First-principles data

When B on Si's site next to Hf on Si's site in alpha-quartz SiO2 (space group P3221) (charge -1) is calculated with DFT-r2SCAN, the q_Bader(O) for one atom 3.2 Å from the defect center is -1.46 e, the q_Bader(Si) for one atom 3.2 Å from the defect center is 3.22 e, the q_Bader(Si) for one atom 3.5 Å from the defect center is 3.22 e, the q_Bader(Si) for one atom 3.7 Å from the defect center is 3.22 e, the q_Bader(Si) for one atom 3.8 Å from the defect center is 3.22 e and the q_Bader(Si) for one atom 4.1 Å from the defect center is 3.22 e.
When the C_O–H_i complex in monoclinic HfO2 (charge +1, on the O site with 3 Hf at 2.04 to 2.14 Å, atom: O with 1 C at 1.53 Å and 3 Hf at 2.15 to 2.21 Å, 1.5 Å from the defect) is calculated with DFT-r2SCAN, the net Bader charge on O in the ground state is -1.18 e and the shift in the QTAIM atomic charge of O from its value in the defect-free crystal is 0.11 e.
We ran r2SCAN on r2SCAN+rVV10 geometries on an O atom (in H2HfO2; bonded to H and Hf; one of 2 alike) of the adsorbed product of the step O-H* + O-Hf(OH)3* → (O)2Hf(OH)2* + H2O (earlier: HfCl4 binds at O-H and loses Cl as HCl, then H2O replaces the grafted group's Cl with OH, releasing HCl (three times)) on hydroxylated α-Al2O3(0001) (15.3 bridging OH/nm²) (adsorption density 0.73 nm⁻²) (remark: the product may have lower forms) and found that its net Bader charge of the oxygen atom in the ground state is -1.34 e, its Bader charge of O with the core hole (hole charge included) is -0.80 e and its gain in QTAIM electron population of the adsorbate due to the core hole (exaggerates the charge transfer) is 0.23.
We ran DFT-r2SCAN on Mg on Zn's site next to Zn on Ga's site in InGaZnO4 (space group P2/m) (Ga and Zn ordered in rows, charge -1) and found that its O QTAIM charge (single atom, 2.8 Å from the defect centre, higher-valued of 2 site types there) is -1.30 e, its average partial charge from Bader analysis of 2 gallium atoms 2.8 Å away from the defect center is 1.92 e, its average partial charge from Bader analysis of 2 zinc atoms 2.8 Å away from the defect center is 1.33 e, its average partial charge from Bader analysis of 2 oxygen atoms 3.4 Å away from the defect center is -1.31 e, its q_Bader(Zn) for one atom 3.7 Å from the defect center is 1.32 e and its q_Bader(Zn) for one atom 4.4 Å from the defect center is 1.33 e.